Within r2SCAN, Y3InN (P6_3/mmc) is found to have a resistivity × MFP, worst axis of 72.9 ×10⁻¹⁶ Ω m² and a current spin polarization of 69 %.

CsAuS3 (C2/c) was studied in HSE06, where its calculated energy gap equals 2.90 eV.

Within r2SCAN, Zn3Ga3Al2 (P-1) is found to have a mean Bader atomic volume of zinc of 16.1 Å3, a mean Bader atomic volume of gallium of 18.4 Å3 and a mean Bader atomic volume of aluminum of 13.2 Å3.

PtAu5Zn8 (I-4) was studied in r2SCAN, where its Im ε_inter at ħω = 0.5 eV equals 162, its Im ε_inter at ħω = 0.75 eV equals 113, its Im ε_inter at ħω = 1 eV equals 62, its Im ε_inter at ħω = 1.25 eV equals 42, its Im ε_inter at ħω = 1.5 eV equals 30 and its Im ε_inter at ħω = 2 eV equals 16.

Rb3KW2S8 (P-3m1) was studied in r²SCAN+rVV10, where its zz component of the K electric-field-gradient tensor in its principal axis system equals -1.36 ×10²¹ V/m², its asymmetry parameter of the electric field gradient at K equals 0.00, its K quadrupolar coupling constant CQ (absolute value) equals 1.99 MHz, its highest NQR transition frequency for K equals 0.994 MHz, its zz component of the W electric-field-gradient tensor in its principal axis system equals -5.08 ×10²¹ V/m² and its asymmetry parameter of the electric field gradient at W equals 0.00.

Within r²SCAN+U, Ba4LaMn3O12 (R-3m) is found to have a resistivity × MFP, worst axis of 119 ×10⁻¹⁶ Ω m² and a current spin polarization of 44 %.

Within r²SCAN + spin-orbit coupling, KCdAsBr6 (P312) is found to have a SOC-induced valence-band spin splitting of 63 meV and a CB spin splitting of 130 meV.

C13H16N2O6 (P-1) was studied in r²SCAN+rVV10, where its hole effective mass at 13° from [1−10] equals 26 m_e.

Within r2SCAN, Zr2CuAs4 (P-4m2) is found to have a G-modulus of 59.3 GPa, a tensile modulus of 152 GPa, a lateral contraction ratio ν of 0.28, a crystal density of 6.98 g/cm3, a bulk modulus B of 112 GPa and an A^U of 0.38.

Y2Rh2Zn (Immm) was studied in r2SCAN, where its distance between the nearest rhodium and zinc atoms equals 2.57 angstrom and its distance between the nearest yttrium and rhodium atoms equals 2.89 angstrom.

LaYAuZn (F-43m) was studied in r2SCAN, where its Im ε_inter at ħω = 0.5 eV equals 73, its Im ε_inter at ħω = 0.75 eV equals 43, its Im ε_inter at ħω = 1 eV equals 32, its Im ε_inter at ħω = 1.25 eV equals 22, its Im ε_inter at ħω = 1.5 eV equals 17 and its Im ε_inter at ħω = 2 eV equals 13.

Ni15SnSb4 (P4/mmm) was studied in r2SCAN, where its Ni 3d electron count per atom (filled states) equals 8.9, its band center ε_3d − EF of occupied Ni states equals -2.05 eV, its Sn 5s electron count per atom (filled states) equals 1.5, its band center ε_5s − EF of occupied Sn states equals -8.82 eV, its Sn 5p electron count per atom (filled states) equals 3.0 and its band center ε_5p − EF of occupied Sn states equals -4.74 eV.

Within r2SCAN, SrLa2Rh (P6_3/mmc) is found to have a distance between the nearest lanthanum and rhodium atoms of 2.87 angstrom and a smallest strontium–strontium separation d_min of 4.20 angstrom.

La2CoNi3As4 (P-4m2) was studied in r2SCAN, where its G-modulus equals 65.9 GPa, its tensile modulus equals 167 GPa, its lateral contraction ratio ν equals 0.27, its crystal density equals 7.90 g/cm3, its bulk modulus B equals 120 GPa and its A^U equals 0.17.

Ba5LaO6 (C2/m) was studied in r2SCAN, where its ε′(633 nm) equals 1.7 and its imaginary permittivity ε″ at 633 nm equals 0.22.

ZnInGa6 (P4/mmm) was studied in r2SCAN, where its lightness in the CIE L*a*b* color space equals 97, its CIELAB a* equals 0.00, its yellowness (b*) equals 0.00 and its CIE 1976 a,b chroma equals 0.00.